Calculated properties

[r2SCAN meta-GGA] TiMnAu4 [C2/m, #12]: electronic density of states near the Fermi level (within about 0.2 eV) = 0.394 states/eV per atom, spin polarisation in the vicinity of the Fermi level = 23.92 %, maximum local spin moment = 4.341 Bohr magnetons
[optB86b-vdW] YPd2Al [P63/mmc, #194], at a pressure of 12 GPa: electronic density of states near the Fermi level (within about 0.2 eV) = 0.525 states/eV per atom
[DFT-LDA] Y5SbP4 [Immm, #71], [010], [001] shear strain component = +6.75%: electronic density of states near the Fermi level (within about 0.2 eV) = 0.141 states/eV per atom
[DFT (PBEsol)] La2ZrTaGe2 [Immm, #71]: electronic density of states near the Fermi level (within about 0.2 eV) = 0.932 states/eV per atom, shear modulus (VRH average) = 29.39 GPa, E_VRH = 77.53 GPa, Poisson's ratio νH in the Hill approximation = 0.319, vL (polycrystal) = 3.669 km s⁻¹, polycrystalline transverse sound velocity = 1.892 km s⁻¹
[DFT (PBEsol)] La2RuP [Amm2, #38]: electronic density of states near the Fermi level (within about 0.2 eV) = 0.814 states/eV per atom, average Fermi velocity = 2.824 10⁵ m/s, shear modulus (VRH average) = 23.96 GPa, E_VRH = 64.90 GPa, intraband plasma frequency ωp (isotropic average) = 3.091 eV, orientationally averaged ρλ figure of merit = 15.96 10⁻¹⁶ Ω m²
[PBEsol+SOC] moncheite (PtTe2), -1% [11-20] uniaxial strain: electronic density of states near the Fermi level (within about 0.2 eV) = 0.446 states/eV per atom, average Fermi velocity = 4.984 10⁵ m/s
[vdW-DF-cx] PtNiGe2 [Pmc21, #26]: electronic density of states near the Fermi level (within about 0.2 eV) = 0.302 states/eV per atom
[HSEsol] MgP3 [R-3m]: electronic density of states near the Fermi level (within about 0.2 eV) = 0.219 states/eV per atom
[optB88-vdW] HfZr3C2N2 [Cmmm, #65]: electronic density of states near the Fermi level (within about 0.2 eV) = 0.260 states/eV per atom
[HSE06 hybrid DFT] Ca2Ge4AsP3 [Pm, #6]: electronic density of states near the Fermi level (within about 0.2 eV) = 0.048 states/eV per atom
[BEEF-vdW] Ag3IrAu2 [P4/mmm, #123]: electronic density of states near the Fermi level (within about 0.2 eV) = 0.708 states/eV per atom
[r2SCAN meta-GGA] NiAu2Si [I-4m2, #119]: electronic density of states near the Fermi level (within about 0.2 eV) = 0.494 states/eV per atom, average Fermi velocity = 4.450 10⁵ m/s
[HSE06 hybrid DFT] Ag2RhCu [P4mm, #99]: electronic density of states near the Fermi level (within about 0.2 eV) = 0.402 states/eV per atom, spin polarisation in the vicinity of the Fermi level = -33.71 %, maximum local spin moment = 0.914 Bohr magnetons
[DFT (PBEsol)] Cu2Si [P-62m, #189]: electronic density of states near the Fermi level (within about 0.2 eV) = 0.214 states/eV per atom, shear modulus (VRH average) = 35.58 GPa, E_VRH = 99.13 GPa, C11 = 253.4 GPa, C12 = 138.3 GPa, C13 = 101.3 GPa
[HSE06+D3(BJ)] TiSSe [R-3m]: electronic density of states near the Fermi level (within about 0.2 eV) = 0.086 states/eV per atom
[LDA (VWN)] Hf2PtPd [Cmmm], on the lattice of Ti2PtPd: electronic density of states near the Fermi level (within about 0.2 eV) = 0.705 states/eV per atom, average Fermi velocity = 5.985 10⁵ m/s